Simulation summary

compound  symmetry  system  method  net spin on the atom (in its Voronoi cell) [electrons]  net s spin on the atom (in its PAW sphere) [electrons]  net p spin on the atom (in its PAW sphere) [electrons]
quartz (O2Si)  P3_221  hydrogen-vacancy pair (H_i–V_Si), charge -2, spin 1/2, about C1 symmetry, nucleus: Si with 5 O at 1.63 to 1.87 Å, 1.64 Å from the atom with the most spin  hybrid DFT (HSE06)  -0.012  -0.006  -0.010